Simulation summary

According to rev-vdW-DF2, solid Fe(C18H26Si) (C18H26Si has SMILES CC1(C)C=C[C-]([Si](C)(C)[C-]2C=CC(C)(C)C=C2)C=C1) (molecular crystal, space group P21/c, 4 formula units per primitive cell) has a mean r(Fe–C) of 2.069 angstrom, a shortest intermolecular hydrogen–hydrogen contact distance of 2.13 angstrom, a closest approach of carbon and hydrogen atoms in different molecules of 2.75 angstrom and a closest approach of silicon and hydrogen atoms in different molecules of 3.35 angstrom.